Simulation summary

zinc-blende BP in F$\bar{4}$3m, $\mathrm{W_{B}}$, zero net charge, N↑ − N↓ = 1 / DFT-r2SCAN (remark: rough, as its electronic state depends on the k-points) / W off-centering distance d$_{off}$ 0.01 Å